Within rev-vdW-DF2, the band of the Ge-B stretch of BH2 bonded to Ge (one mode per cell) at the reacting site after the step BH3(g) → BH2* + H* (at two bonded surface atoms (bare Ge and bare Ge)) on H/Si(110) (H-capped everywhere but the reacting site) (computational cell 1.3 nm² in area) (remark: the product may have lower forms) is found to have a harmonic wavenumber of 570 cm-1. Within PW6B95-D3(BJ)//ωB97X-D3(BJ), the gas-phase ligand exchange SiF4 + BCl3 → SiClF3 + BCl2F (remark: not checked against measurements) is found to have an activation enthalpy at 298 K (from separated reactants, singlet path) of 108.7 kJ/mol.